First-principles data

At the HSE03 level, TiSnGe4O12 [C2] (remark: doubtful: it includes the strain energy of another functional's geometry) shows an alloy formation enthalpy from the C2/c parent compounds TiGe2O6 and SnGe2O6 of -1.197 meV per atom.